First-principles data

N12-SX gives a (100)-oriented HfTi2SiO8 surface (Imm2, no. 44) (9.6 Å slab) an ionization potential of 8.45 eV.
HISS gives a (100)-oriented Cs3AuGe4 surface (Pmmn, no. 59) (7.1 Å slab) an electron affinity of 1.42 eV.
MACE-MPA-0 (machine-learned potential) gives FeAl6 (Cmcm, no. 63) a volume of 14.8 Å³/atom.
HSE06+D3 gives an ultrathin sheet of ScI3 (scandium iodide) (R-3, no. 148) (4-layer) a calculated band gap of 3.25 eV.
r²SCAN+rVV10 predicts that a neutral Zr-on-Sn antisite (site 3 of 4) in ZrSn4S4Se6 (P3m1) (45-atom cell, from the pure elements) has a formation energy of -2.72 eV.
hybrid DFT (HSE06) predicts that CdIn2SeTe3 (P1, no. 1) has a calculated widest gap near the Fermi level of 1.673 eV and a calculated gap between filled and empty levels of 1.673 eV.
DFT (PBEsol) predicts that the (0001) surface of Co2Sn3 (P63/mmc) (6.3 Å film) has a work function of 4.15 eV.
HSE06+D3(BJ) predicts that V2SeS3H2 (Pm, no. 6) has a median energy of the optical transitions of 4.362 eV.
HISS gives a (010)-oriented AgTeSe4 surface (P2/c, no. 13) (7.9 Å slab) (remark: doubtful: it includes the strain energy of another functional's geometry) a surface energy of 0.42 J/m2.
DFT (r2SCAN) predicts that a (101)-oriented UCuSb2 surface (P4/nmm, no. 129) (7.8 Å slab) has a calculated band gap of 0.00 eV.
DFT (r2SCAN) gives a (100)-oriented alpha-yttrium fluorosulfide surface (14.9 Å slab) an electron affinity of 3.70 eV.
hybrid DFT (HSE06) predicts that the (100) surface of BaZnTiSe4 (P4/nbm) (8.1 Å film) has a surface energy of 0.17 J/m2.
DFT (PBEsol) gives a (100)-oriented MnFeSi2 surface (P21, no. 4) (8.9 Å slab) a work function of 4.26 eV.
hybrid DFT (HSE06) gives Pt8ZnCd5Al2 (Amm2, no. 38) a density of states within about 0.4 eV of the Fermi level of 0.204 states/eV per atom and an energy of mixing from Pt4Zn3Al and Pt4Cd3Al in the I4/mmm structure of 27.10 meV/atom.
DFT (r2SCAN) gives a (11-20)-oriented BaHfP2 surface (R-3m, no. 166) (5.8 Å slab) a work function of 3.32 eV.
hybrid DFT (HSE06) gives a zirconium substitutional on titanium in SrTiF5 (C2/c, no. 15) (1 of 4 replaced) (remark: doubtful: the run may have ended in a false, metastable or unconverged electronic or spin state) a calculated gap between filled and empty levels of 0.046 eV.